Simulation summary

PBEsol predicts that rhombohedral ordered LiGeAs0.25P0.75 in R3m, No. 160 (remark: doubtful: the cell and its end members may not have kept one structure) has an energy of mixing from LiGeP and LiGeAs in the R3m structure of 0.728 meV/atom.
HSE06 predicts that rhombohedral ordered In0.25Ga0.75P0.5As0.5 in R3m, No. 160 ([0001], [1-100] shear strain component = +2.25%) has a theoretical band gap of 0.99 eV.